First-principles data

| Formula | Space group | Theory | Result |
|---|---|---|---|
| Mg₅Ba | F-43m | DFT-r2SCAN | nearest neighbours (Mg–Mg) 3.10 Å; nearest neighbours (Ba–Mg) 3.66 Å |
| Mg2Ni2H5 | P4/mmm | DFT-r2SCAN | nearest neighbours (Ni–H) 1.64 Å; nearest neighbours (Mg–H) 2.18 Å |
| MgCs₂Br₄ | P2₁/m | r2SCAN+rVV10 | nearest neighbours (Mg–Br) 2.47 Å; nearest neighbours (Cs–Br) 3.53 Å |
| Zn₃Cu₄Mg₂ | C2/m | DFT-r2SCAN | nearest neighbours (Cu–Zn) 2.46 Å; nearest neighbours (Mg–Cu) 2.60 Å |